rhombohedral In3Te4 (R-3m, No. 166), Co replacing In (site 1 of 2), 1/12 substitution / MACE-MPA-0 (machine-learned potential) (remark: doubtful: it includes the strain energy of another functional's geometry) / energy of substitution: 1.06 eV
trigonal Hf2SSe7Zr2 (P3m1, No. 156), Te replacing Se (site 2 of 7), 1/28 substitution / TM (remark: doubtful: it includes the strain energy of another functional's geometry) / energy of substitution: 0.75 eV